DFT results

* wurtzite Al₀.₆₇Sc₀.₃₃N in which Si replaces 2.08% of the cations and C replaces 2.08% of the anions, zero external stress, random alloy modelled by one Al₃₁Sc₁₆SiCN₄₇ SQS: LDA (remark: the same calculation in HSE06 missed its lab check) calculated VBM–CBM gap (counting any defect levels) 2.41 eV
* Ca-substituted polar orthorhombic ZrO₂ with Ca on 3.12% of cation sites and 1.56% of the O sites vacant to compensate it, (111) film, in-plane biaxial strain +2%, a single quasi-random Zr₃₁CaO₆₃ configuration: HSE06 on r2SCAN+rVV10 geometries (remark: not checked against measurements) calculated VBM–CBM gap (counting any defect levels) 5.03 eV
* HfO₂ in the centrosymmetric orthorhombic Pbcn structure with lanthanum and scandium substituting for 3.12% and 3.12% of the cations, respectively, and charge-balancing vacancies at 1.56% of the oxygen positions, zero external stress, random alloy modelled by one Hf₃₀LaScO₆₃ SQS: HSE06 on r2SCAN+rVV10 geometries (remark: not checked against measurements) calculated VBM–CBM gap (counting any defect levels) 5.19 eV
* polar Pca2₁ orthorhombic Hf₀.₅Zr₀.₅O₂, (011) film, in-plane biaxial strain 0%, a single quasi-random Hf₁₆Zr₁₆O₆₄ configuration: LDA (remark: not checked against measurements) calculated VBM–CBM gap 4.05 eV
* Gd-doped layered hexagonal Al₀.₆₇Sc₀.₃₃N (8.33% of cation sites, layers held flat), zero external stress, random alloy modelled by one Al₂₈Sc₁₆Gd₄N₄₈ SQS: r2SCAN (remark: the same calculation in HSE06 missed its lab check; 4f levels left out) calculated VBM–CBM gap (counting any defect levels) 1.51 eV
* polar orthorhombic (Pca21) Hf0.5Zr0.5O2 with La on 6.25% of the cation sites and compensating vacancies on 1.56% of the O sites, (001) film at 0% biaxial strain, one quasi-random Hf15Zr15La2O63 cell: PBEsol (remark: not checked against measurements) calculated VBM–CBM gap (counting any defect levels) 3.47 eV
* ZrO₂ in the polar orthorhombic phase (space group Pca2_1, No. 29) with uncompensated V_O on 1.56% of O sites, (001) thin film biaxially strained by 0%, Zr₃₂O₆₃ simulation cell: HSE06 on r2SCAN+rVV10 geometries (remark: not checked against measurements) calculated VBM–CBM gap (counting any defect levels) 2.32 eV
* Ga-substituted polar orthorhombic Hf₀.₅Zr₀.₅O₂ with Ga on 6.25% of cation sites and 1.56% of the O sites vacant to compensate it, biaxially strained (0%) (111) film, single Hf₁₅Zr₁₅Ga₂O₆₃ SQS, coherent polarization reversal by exchange of the polar and nonpolar spacer layers: HSE06 on r2SCAN+rVV10 geometries calculated VBM–CBM gap (at the transition state) 5.28 eV
* Ca-doped antipolar orthorhombic Pbca HfO₂ with 3.12% Ca on the cation sites and 1.56% charge-compensating O vacancies on the O sites, zero external stress, random alloy modelled by one Hf₃₁CaO₆₃ SQS: HSE06 on r2SCAN+rVV10 geometries (remark: not checked against measurements) calculated VBM–CBM gap (counting any defect levels) 5.45 eV
* wurtzite AlN with 8.33% Ca and 8.33% Sn on the cation sublattice, zero external stress, random alloy modelled by one Al₄₀Ca₄Sn₄N₄₈ SQS: PBEsol (remark: the same calculation in HSE06 missed its lab check) calculated VBM–CBM gap (counting any defect levels) 1.95 eV
* rutile TiO₂ supercell (16 formula units) containing 1 oxygen vacancy and 2 Nd substituting for Ti, lowest-energy configuration found, zero stress, space group P1: PBEsol (remark: not checked against measurements; the rutile cell is partly reconstructed; the rutile cell can't hold a distortion that may lower it; 4f levels left out) calculated VBM–CBM gap 2.19 eV
* α-PbO₂-type TiO₂ supercell (16 formula units) containing 1 Te on the Ti sublattice, C2 symmetry, relaxed to zero stress: HSE06 on r2SCAN+rVV10 geometries (remark: not checked against measurements; the α-PbO2-type cell's phonons weren't tested) calculated VBM–CBM gap 2.57 eV